Simulation summary

a stack of HfO2/SiO2 on Si(001), interface 1, the upper (001) face of Si against SiO2 | HISS (remark: one small model of the interface; the same calculation in HSE06 missed its lab check) | valence band discontinuity, Ev(Si) − Ev(amorphous SiO2) 4.44 eV | conduction band offset (CBO) of amorphous SiO2 relative to Si, positive if the amorphous SiO2 CBM is higher 2.69 eV
isolated neutral Be–Pt diatomic system, zero of energy at infinitely separated atoms, lowest electronic state obtained | scalar-relativistic r²SCAN (remark: not checked against measurements) | interaction energy at a separation of 0.45 Å 683.0 eV | interaction energy at a separation of 0.5 Å 498.7 eV | interaction energy at a separation of 0.6 Å 280.8 eV
gas-phase reaction Ru(allyl)2(cod) + NH3 → Ru(allyl)(NH2)(cod) + propene, cod: 1,5-cyclooctadiene | transition-state theory on PBE0-D3(BJ) (remark: not checked against measurements; the barrier from the reactants' complex may be much higher) | log10 of the rate per molecule in s⁻¹ at a co-reactant partial pressure of 100 Pa and 200 °C -13.2 | log10 of the rate per molecule in s⁻¹ at a co-reactant partial pressure of 100 Pa and 300 °C -10.3 | log10 of the rate per molecule in s⁻¹ at a co-reactant partial pressure of 100 Pa and 400 °C -8.3
NO(ads) on surface-fluorinated monoclinic-phase HfO2(-111) with 18.3 F per 100 Å², associative (non-dissociative) adsorption at 0.76 nm⁻² | HSE06-D3//r²SCAN+rVV10 (remark: not checked against measurements; the surface is metastable, as it has a lower form) | adsorption energy E_ads (negative = exothermic) -0.33 eV
CH3C(N)NCH(CH2)CH2* → CH3C(N)NCH(CH)CH2* + H* on Al/Co-terminated CoAl(110) | rev-vdW-DF2 (remark: this method missed its lab check) | activation energy (Ea) relative to the adsorbed reactant state 0.47 eV
the gas-phase dissociative electron attachment e⁻ + AlMe(NCO) → Al(NCO) + CH3⁻ | CCSD(T)//ωB97X-D3(BJ) (remark: not checked against measurements) | thermochemical threshold Eth(0 K) 1.42 eV
isolated neutral Mn–Y diatomic system, head-on approach along the lowest potential curve found, at the stated c.m. energy | scalar-relativistic r²SCAN (remark: not checked against measurements) | apsis of the collision at 1000 eV 0.582 Å | apsis of the collision at 3000 eV 0.4026 Å
hydroxylated monoclinic ZrO2(-111), with 4.5 bridging OH per nm², reaction O-H* + Hf(NMe2)4 → O-Hf(NMe2)3* + HNMe2 (Hf(NMe2)4 = tetrakis(dimethylamido)hafnium) at a full inhibitor layer of butanethiol (bound by BuSH + OH* → C4H9S* + H2O; 3.0 per nm²), less one molecule per cell,, 1.33 nm² cell | r²SCAN+rVV10 (remark: not checked against measurements; the separated products may be too high) | reaction energy from the separated reactants to the separated products -0.88 eV
reaction Rh(CH2CHCH2)(CO)2(g) + 2 H2O(g) → Rh(s) + 2 CO2(g) + 3/2 C2H2(g) + 3 H2(g) | CCSD(T) with measured sublimation enthalpies | ΔH_298K for the reaction 2.61 eV
clean (010) face of orthorhombic NiSi (Pnma, shortest axis b), N atom (bonded to 3 H, and to Si of the surface) of intact adsorbed NH3, surface coverage 0.89 nm⁻² | r²SCAN ΔSCF on r²SCAN+rVV10 geometries (remark: its lab check passed, but had no case like this; the thin slab distorts; the surface is metastable, as it has a lower form) | N 1s core-level binding energy relative to EF (calibrated against one experimental peak) 401.23 eV
a-In-Zn-O (cation ratio In:Zn = 2:1), O atom (of those within 4 Å) whose 1s level changes most at an O vacancy holding one H (charge -1; with two electrons trapped on metals) | r²SCAN ΔSCF (remark: not checked against measurements; a learned potential made the glass; without the cell's charged background, about 0.2 eV higher per unit of positive charge; most sites may ionize in a larger cell; some sites aren't minima in HSE06; most sites include a lasting rearrangement of the glass; most sites are probably less stable than at charge +1) | O 1s BE shift vs. the defect-free film's O mean (average of 4 sites) -0.44 eV | O 1s core-level binding energy shift relative to the O average in the defect-free film (minimum over 4 sites) -0.81 eV | Eb(O 1s, highest of 4 sites) − Eb(O 1s, defect-free film mean) 0.00 eV
a-In-Zn-O (cation ratio In:Zn = 1:5), Zn atom (bonded to 4 O; 1.91 Å from the defect) at an O vacancy (charge +2; the missing O was bonded to 4 Zn; nearest metals Zn at 1.9 Å, Zn at 2.0 Å, Zn at 2.1 Å, Zn at 2.5 Å and Zn at 2.9 Å) | HSE06 on r²SCAN geometries (remark: such values missed their lab check; a learned potential made the glass) | C_Q (e²qQ/h) of ⁶⁷Zn 21.3 MHz